Q: What does MACE-MPA-0 (machine-learned potential) give for Ge incorporated on the In sublattice in thortveitite-type In2Si2O7 (1 in 6)?
A: The substitution energy is 1.00 eV.

Task: estimate the LAK result for In incorporated on the Ge sublattice (site 1 of 3) in ordered Ge0.6Si0.4 (C2/c) (1 in 18) (remark: doubtful: it includes the strain energy of another functional's geometry).
Answer: substitution energy 1.09 eV

Q: What does GGA-PBEsol give for Ge incorporated on the In sublattice (site 1 of 2) in In4AgZr5 (P4/mmm) (1 in 16)?
A: The substitution energy is -0.12 eV.

Task: estimate the r²SCAN result for Ir incorporated on the Al sublattice in AlCo2Si2 (P-3m1) (1 in 6).
Answer: substitution energy 2.28 eV

Q: What does GGA-PBEsol give for N incorporated on the O sublattice (next to 1 Co, 1 Cu and 2 Ni) in NiCoCuO4 (Imma) (1 in 16)?
A: The substitution energy is 2.47 eV.

Q: What does r²SCAN give for Zn incorporated on the Cu sublattice in Cu2Pt3 (P-3m1) (1 in 14)?
A: The substitution energy is -0.93 eV.

Q: What does HSE give for Si substituting for Al (next to 8 Ag and 4 Al) in Ag5Al3 (P-4m2) (1 in 12) (remark: doubtful: it includes the strain energy of another functional's geometry)?
A: The substitution energy is 0.99 eV.

Q: What does r²SCAN give for Au incorporated on the Pt sublattice in AgPtNb6 (Pm-3) (1 in 4)?
A: The substitution energy is 1.38 eV.

Q: What does MACE-MPA-0 (machine-learned potential) give for Au incorporated on the Ni sublattice in InNi3 (P6_3/mmc) (1 in 18)?
A: The substitution energy is 0.21 eV.

Q: What does OFR2 give for Ti incorporated on the Hf sublattice (13-fold site) in ZnRhHf4 (P4/mmm) (1 in 16) (remark: doubtful: it includes the strain energy of another functional's geometry)?
A: The substitution energy is 0.19 eV.

Task: estimate the r²SCAN result for Sb incorporated on the S sublattice in Cu2Rb2STe (Amm2) (1 in 6).
Answer: substitution energy 2.44 eV

Task: estimate the GGA-PBEsol result for Mn incorporated on the Bi sublattice in Bi2Ge3O9 (P6_3/m) (1 in 4).
Answer: substitution energy 0.57 eV

Q: What does GGA-PBEsol give for Zn incorporated on the Tl sublattice in Tl2PdBr2Cl4 (I4/mmm) (1 in 8)?
A: The substitution energy is 1.00 eV.

Task: estimate the r²SCAN result for Sb incorporated on the As sublattice in Nb3AsSe3 (P6_3/m) (1 in 4).
Answer: substitution energy 1.46 eV

Q: What does GAM give for I incorporated on the Br sublattice in HPbSeBr (C2/m) (1 in 6) (remark: doubtful: it includes the strain energy of another functional's geometry)?
A: The substitution energy is 0.44 eV.

Q: What does MS0 give for La incorporated on the Hf sublattice in Co7Hf4Ge6 (Im-3m) (1 in 8) (remark: doubtful: it includes the strain energy of another functional's geometry)?
A: The substitution energy is 1.50 eV.

Q: What does r²SCAN give for Zr substituting for Hf in Hf2Ni2AlSb (Fdd2) (1 in 8)?
A: The substitution energy is -0.19 eV.

Q: What does MACE-MPA-0 (machine-learned potential) give for Al incorporated on the Sn sublattice in SnAg2SiTe4 (Fmm2) (1 in 4)?
A: The substitution energy is -0.14 eV.

Task: estimate the GGA-PBEsol result for Ca incorporated on the La sublattice (8-fold site) in La5Mg4Sr (P4/mmm) (1 in 20).
Answer: substitution energy 0.06 eV

Task: estimate the PET-OMat-S (machine-learned potential) result for Nb incorporated on the vanadium sublattice in a sheet of PtVSe4 (1 in 6).
Answer: substitution energy -0.38 eV

Task: estimate the r2SCAN+D3(BJ) result for N incorporated on the O sublattice in PdRaO2 (Cmcm) (1 in 16) (remark: doubtful: it includes the strain energy of another functional's geometry).
Answer: substitution energy 3.49 eV

Task: estimate the r2SCAN+SOC result for Sn substituting for Ir in NbIr3 (Pm-3m) (1 in 24) (remark: doubtful: it includes the strain energy of another functional's geometry).
Answer: substitution energy 1.63 eV

Q: What does GGA-PBEsol give for B incorporated on the Cu sublattice (site 1 of 2) in famatinite-type Cu3AsSe4 (1 in 12)?
A: The substitution energy is 0.56 eV.

Task: estimate the GGA-PBEsol result for Mn incorporated on the Ti sublattice (site 1 of 2) in Ti4SrO8 (R-3m) (1 in 8).
Answer: substitution energy 3.38 eV